Calculated properties

Q: What does r²SCAN ΔSCF give for a metal with a share of the trapped electrons at an O vacancy (charge 0) in In-Ga-O in the amorphous phase (In:Ga at. ratio 1:5) (remark: not checked against measurements; a learned potential made the glass; some sites include a lasting rearrangement of the glass)?
A: The average Ga 2p binding energy shift for 12 sites occupied by Ga, with respect to the Ga average in the defect-free film is -0.37 eV, the minimum Ga 2p core-level binding-energy shift over 12 Ga sites (relative to the Ga mean in the defect-free film) is -0.60 eV, the Ga 2p core-level binding energy shift relative to the Ga average in the defect-free film (maximum over 12 sites where the atom is Ga) is 0.02 eV, the Ga 2p XPS BE shift variability between sites where the probed atom is Ga (1 SD, n = 12) is 0.22 eV, the Ga 2p ⟨ΔE_b⟩ over the 8 sites with bonds to 3 O (zero at the mean Ga binding energy of the film without defects) is -0.36 eV and the Ga 2p ⟨ΔE_b⟩ over the 4 sites with bonds to 4 O (zero at the mean Ga binding energy of the film without defects) is -0.38 eV.

Task: estimate the r²SCAN ΔSCF result for a Ga atom (with a share of the trapped electrons; neighbours O at 1.85, 1.88 and 2.02 Å; nearest metal In at 2.88 Å; 1.4 Å from the defect) at an O vacancy (charge 0; the missing O was bonded to 2 In and 1 Ga; nearest metals Ga at 1.4 Å, In at 1.7 Å, In at 2.3 Å, Ga at 3.3 Å and Zn at 3.8 Å) in reduced-density amorphous InGaZnO4 (ρ = 4.75 g cm⁻³) (remark: not checked against measurements; a learned potential made the glass).
Answer: Ga 2p core-level shift (CLS) from the mean Ga binding energy in the pristine film -0.27 eV

Task: estimate the r²SCAN ΔSCF result for a Ga atom (neighbours O at 1.82, 1.84 and 1.88 Å; H at 1.64 Å; nearest metal Zn at 2.97 Å; 1.64 Å from the defect) at an O vacancy holding one H (charge +1; as H on metal; the missing O was bonded to 1 Ga and 2 Zn; nearest metals Ga at 1.9 Å, Zn at 2.0 Å, Zn at 2.6 Å, Zn at 2.8 Å and Zn at 2.9 Å) in Ga-Zn-O in the amorphous phase (Ga:Zn at. ratio 1:5) (remark: not checked against measurements; a learned potential made the glass; includes a lasting rearrangement of the glass; without the cell's charged background, about 0.2 eV higher per unit of positive charge).
Answer: Ga 2p core-level shift (CLS) from the mean Ga binding energy in the pristine film 0.25 eV

Task: estimate the LAK ΔSCF on r²SCAN geometries result for a Ga atom (neighbours O at 1.91, 1.91, 1.92 and 1.93 Å; H at 1.68 Å; nearest metal Ga at 3.21 Å; 1.68 Å from the defect) at interstitial H (charge -1; as H on metal; nearest metals Ga at 1.7 Å, In at 1.7 Å, Ga at 2.6 Å, In at 2.9 Å and In at 3.4 Å) in In-Ga-O in the amorphous phase (In:Ga at. ratio 3:1) (remark: not checked against measurements; a learned potential made the glass; usually not the lowest form at this charge; includes a lasting rearrangement of the glass; without the cell's charged background, about 0.2 eV higher per unit of positive charge).
Answer: Ga 2p core-level shift (CLS) from the mean Ga binding energy in the pristine film -0.28 eV

Task: estimate the r²SCAN ΔSCF result for a Ga atom (neighbours O at 1.83, 1.86 and 1.95 Å; H at 1.57 Å; nearest metal In at 3.02 Å; 1.57 Å from the defect) at interstitial H (charge -1; as H on metal; nearest metals Ga at 1.6 Å, Zn at 2.4 Å, In at 2.7 Å, In at 3.3 Å and In at 3.3 Å) in amorphous multicomponent oxide with In, Ga and Zn cations in a mole ratio of 2:1:1 (remark: not checked against measurements; a learned potential made the glass; usually not the lowest form at this charge; without the cell's charged background, about 0.2 eV higher per unit of positive charge).
Answer: Ga 2p core-level shift (CLS) from the mean Ga binding energy in the pristine film -0.10 eV

Task: estimate the HSE06 ΔSCF on r²SCAN geometries result for a Ga atom (neighbours O at 1.89, 1.90, 1.92 and 2.10 Å; H at 1.71 Å; nearest metal In at 3.11 Å; 1.71 Å from the defect) at an O vacancy holding one H (charge +1; as H on metal; the missing O was bonded to 3 In and 1 Ga; nearest metals Ga at 1.9 Å, In at 2.2 Å, In at 2.4 Å, In at 2.5 Å and Ga at 3.4 Å) in amorphous In-Ga-Zn oxide (In:Ga:Zn = 2:1:2) (remark: not checked against measurements; a learned potential made the glass; without the cell's charged background, about 0.2 eV higher per unit of positive charge).
Answer: Ga 2p core-level shift (CLS) from the mean Ga binding energy in the pristine film 0.36 eV

Task: estimate the HSE06 ΔSCF on r²SCAN geometries result for a Ga atom (neighbours O at 1.76, 1.84 and 1.86 Å; H at 1.62 Å; nearest metal Ga at 2.95 Å; 1.62 Å from the defect) at an O vacancy holding one H (charge +1; as H on metal; the missing O was bonded to 3 Ga; nearest metals Ga at 1.7 Å, Ga at 1.8 Å, Ga at 2.2 Å, Ga at 3.5 Å and Ga at 3.5 Å) in Ga-Zn-O in the amorphous phase (Ga:Zn at. ratio 5:1) (remark: not checked against measurements; a learned potential made the glass; without the cell's charged background, about 0.2 eV higher per unit of positive charge).
Answer: Ga 2p core-level shift (CLS) from the mean Ga binding energy in the pristine film 0.22 eV

Task: estimate the HSE06 ΔSCF on r²SCAN geometries result for a Ga atom (neighbours O at 1.83, 1.86, 1.87 and 1.89 Å; nearest metal Ga at 3.09 Å; 2.32 Å from the defect) at interstitial H (charge +1; as a hydroxyl; nearest metals Ga at 2.3 Å, Zn at 2.4 Å, Ga at 3.3 Å, Zn at 3.3 Å and Zn at 3.4 Å) in amorphous multicomponent oxide with In, Ga and Zn cations in a mole ratio of 1:3:2 (remark: not checked against measurements; a learned potential made the glass; without the cell's charged background, about 0.2 eV higher per unit of positive charge).
Answer: Ga 2p core-level shift (CLS) from the mean Ga binding energy in the pristine film 0.77 eV

Task: estimate the HSE06 ΔSCF on r²SCAN geometries result for interstitial gallium paired with sulfur incorporated on the oxygen sublattice in beta-Ga2O3 (C2/m, monoclinic) (charge +1, on the Ga site with 6 O at 1.94 to 2.08 Å and the O site with 3 Ga at 1.84 to 1.94 Å, atom: Ga with 3 O at 1.95 to 2.01 Å, 1 Ga at 2.23 Å and 1 S at 2.31 Å, part of the defect) (remark: such values missed their lab check, which had only other elements).
Answer: Ga 2p core-level shift with respect to the site-averaged pristine bulk value -0.68 eV

Task: estimate the PBEsol ΔSCF on r²SCAN geometries result for P on N's site next to interstitial F in wurtzite GaN (P63mc) (charge +1, atom: Ga with 4 N at 1.89 to 2.42 Å and 1 F at 1.94 Å, 1.9 Å from the defect) (remark: such values missed their lab check, which had only other elements).
Answer: change in gallium 2p binding energy from its perfect-crystal value 0.93 eV

Task: estimate the HSE06 ΔSCF on r²SCAN geometries result for antimony incorporated on the gallium sublattice in CuAu-type In0.5Ga0.5As (In and Ga in alternate (001) planes (the real alloy is mostly random), charge +2, atom: Ga with 4 As at 2.46 to 2.53 Å, 4.2 Å from the defect) (remark: such values missed their lab check, which had only other elements; one k-point can split like atoms by about 0.3 eV).
Answer: change in gallium 2p binding energy from its perfect-crystal value 0.50 eV

Task: estimate the HSE06 ΔSCF on r²SCAN geometries result for a Ga atom (neighbours O at 1.81, 1.82 and 1.84 Å; H at 1.65 Å; nearest metal In at 3.10 Å; 1.65 Å from the defect) at an O vacancy holding one H (charge +1; as H on metal; the missing O was bonded to 1 In, 1 Ga and 1 Zn; nearest metals Ga at 1.8 Å, In at 2.0 Å, Zn at 2.8 Å, In at 3.4 Å and Zn at 3.7 Å) in amorphous multicomponent oxide with In, Ga and Zn cations in a mole ratio of 5:1:6 (remark: not checked against measurements; a learned potential made the glass; without the cell's charged background, about 0.2 eV higher per unit of positive charge).
Answer: Ga 2p core-level shift (CLS) from the mean Ga binding energy in the pristine film 0.51 eV

Task: estimate the r²SCAN ΔSCF result for Ga on Si's site next to S on O's site in α-quartz SiO2 (P3221) (charge -1, atom: Ga with 3 O at 1.80 to 1.82 Å and 1 S at 2.20 Å, part of the defect) (remark: such values missed their lab check, which had only other elements).
Answer: Ga 2p BE shift referenced to the gallium-on-silicon defect with charge -1 0.01 eV, initial-state contribution to the Ga 2p core-level shift relative to substitutional Ga on the Si site in charge state -1 0.37 eV and final-state contribution to the Ga 2p core-level shift relative to Ga on the Si site in charge state -1 -0.36 eV

Q: What does r²SCAN ΔSCF on HSE06 geometries give for a Ga atom (bonded to 4 N at 1.93 to 1.95 Å; 2.4 Å from the defect's centre; 6.1 Å into the GaN from the interface at the Ga face (0001) of GaN) at interstitial H (charge +1; 5.4 Å into the GaN from the interface at the N face (000-1) of GaN) in a stack of Al0.25Ga0.75N grown pseudomorphically on GaN(0001) (remark: atoms' shifts narrowly missed their lab check; one small model of the interface; the alloy is an ordered stand-in)?
A: The Ga 2p binding energy shift referenced to the average in the interior of defect-free GaN is 0.40 eV.

Q: What does LAK ΔSCF on r²SCAN geometries give for a Ga atom (with a share of the trapped electrons; neighbours O at 1.82, 1.91 and 1.92 Å; nearest metal In at 2.69 Å; 1.37 Å from the defect) at an O vacancy (charge 0; the missing O was bonded to 1 In, 1 Ga and 1 Zn; nearest metals Ga at 1.4 Å, Zn at 2.0 Å, In at 2.0 Å, In at 3.3 Å and Zn at 3.4 Å) in amorphous In-Ga-Zn oxide (In:Ga:Zn = 2:3:1) (remark: not checked against measurements; a learned potential made the glass)?
A: The Ga 2p core-level shift (CLS) from the mean Ga binding energy in the pristine film is -0.25 eV.

Q: What does r²SCAN ΔSCF on HSE06 geometries give for a Ga atom (bonded to 4 As at 2.49 Å; 8.1 Å into the In0.5Ga0.5As from the interface) in a stack of In0.5Ga0.5As grown pseudomorphically on InP(001) (remark: atoms' shifts narrowly missed their lab check; one small model of the interface; the alloy is an ordered stand-in)?
A: The gallium 2p binding energy minus its average over the interior of the In0.5Ga0.5As is 0.01 eV.

Q: What does r²SCAN ΔSCF give for a Ga atom (neighbours O at 1.87, 1.90, 1.93, 1.97 and 2.18 Å; nearest metal In at 2.94 Å; 2.25 Å from the defect) at interstitial H (charge +1; as a hydroxyl; nearest metals Ga at 2.3 Å, Zn at 2.4 Å, Zn at 2.5 Å, Zn at 2.6 Å and In at 3.1 Å) in amorphous multicomponent oxide with In, Ga and Zn cations in a mole ratio of 1:1:2 (remark: not checked against measurements; a learned potential made the glass; without the cell's charged background, about 0.2 eV higher per unit of positive charge)?
A: The Ga 2p core-level shift (CLS) from the mean Ga binding energy in the pristine film is 0.19 eV.

Task: estimate the r²SCAN ΔSCF result for a Ga atom (neighbours O at 1.83, 1.87 and 1.91 Å; H at 1.53 Å; nearest metal Ga at 3.13 Å; 1.53 Å from the defect) at an O vacancy holding one H (charge -1; as H on metal; the missing O was bonded to 1 In, 2 Ga and 1 Zn; nearest metals Ga at 1.6 Å, In at 1.8 Å, Ga at 2.1 Å, Zn at 2.6 Å and Zn at 3.6 Å) in amorphous multicomponent oxide with In, Ga and Zn cations in a mole ratio of 1:2:1 (remark: not checked against measurements; a learned potential made the glass; metals trap two of the electrons, and in HSE06 such forms are almost never as stable as charge +1; without the cell's charged background, about 0.2 eV higher per unit of positive charge).
Answer: Ga 2p core-level shift (CLS) from the mean Ga binding energy in the pristine film -0.60 eV

Task: estimate the PBEsol ΔSCF on r²SCAN geometries result for oxygen incorporated on the phosphorus sublattice in cubic GaP (charge -1, atom: Ga with 1 O at 2.07 Å, 2 P at 2.47 Å and 1 Ga at 2.65 Å, 2.1 Å from the defect) (remark: such values missed their lab check, which had only other elements).
Answer: change in gallium 2p binding energy from its perfect-crystal value -0.45 eV

Q: What does LAK ΔSCF on r²SCAN geometries give for a Ga atom (neighbours O at 1.82, 1.86 and 1.86 Å; H at 1.68 Å; nearest metal Zn at 2.91 Å; 1.68 Å from the defect) at an O vacancy holding one H (charge -1; as H on metal; the missing O was bonded to 3 Ga; nearest metals Ga at 1.9 Å, Ga at 1.9 Å, Ga at 2.3 Å, Zn at 3.2 Å and Ga at 3.3 Å) in Ga-Zn-O in the amorphous phase (Ga:Zn at. ratio 2:1) (remark: not checked against measurements; a learned potential made the glass; metals trap two of the electrons, and in HSE06 such forms are almost never as stable as charge +1; without the cell's charged background, about 0.2 eV higher per unit of positive charge)?
A: The Ga 2p core-level shift (CLS) from the mean Ga binding energy in the pristine film is -0.11 eV.

Q: What does r²SCAN ΔSCF on HSE06 geometries give for a Ga atom (bonded to 3 N at 1.87 Å; 2.2 Å from the defect's centre; 1.3 Å into the GaN from the interface at the Ga face (0001) of GaN) at an O vacancy (charge +2; 0.8 Å into the amorphous Al2O3 from the interface at the Ga face (0001) of GaN) in a stack of (0001) GaN capped with Al2O3 (remark: atoms' shifts narrowly missed their lab check; one small model of the interface; the glass has partly ordered; includes a wider rearrangement of the stack)?
A: The Ga 2p binding energy shift referenced to the average in the interior of defect-free GaN is 1.57 eV.

Q: What does LAK ΔSCF on r²SCAN geometries give for a Ga atom (neighbours O at 1.90, 1.91, 1.95 and 1.97 Å; H at 1.67 Å; nearest metal Zn at 2.88 Å; 1.67 Å from the defect) at interstitial H (charge -1; as H on metal; nearest metals Ga at 1.7 Å, Zn at 1.7 Å, In at 3.0 Å, Ga at 3.0 Å and In at 3.2 Å) in amorphous multicomponent oxide with In, Ga and Zn cations in a mole ratio of 2:2:1 (remark: not checked against measurements; a learned potential made the glass; usually not the lowest form at this charge; includes a lasting rearrangement of the glass; without the cell's charged background, about 0.2 eV higher per unit of positive charge)?
A: The Ga 2p core-level shift (CLS) from the mean Ga binding energy in the pristine film is -0.16 eV.

Q: What does r²SCAN ΔSCF give for a Ga atom (with a share of the trapped electrons; neighbours O at 1.88, 1.88 and 1.92 Å; nearest metal In at 2.68 Å; 1.49 Å from the defect) at an O vacancy (charge 0; the missing O was bonded to 2 In and 2 Ga; nearest metals Ga at 1.5 Å, In at 1.9 Å, In at 2.3 Å, Ga at 2.5 Å and Ga at 3.4 Å) in In-Ga-O in the amorphous phase (In:Ga at. ratio 1:2) (remark: not checked against measurements; a learned potential made the glass)?
A: The Ga 2p core-level shift (CLS) from the mean Ga binding energy in the pristine film is -0.75 eV.

Q: What does r²SCAN ΔSCF on HSE06 geometries give for a Ga atom (bonded to 4 O at 1.82 to 1.86 Å; 6.5 Å into the amorphous InGa3Zn2O8 from the interface) in a stack of amorphous InGa3Zn2O8 capped with amorphous HfO2 (remark: atoms' shifts narrowly missed their lab check; one small model of the interface)?
A: The Ga 2p CLS vs. mean BE inside a-InGa3Zn2O8 is 0.01 eV.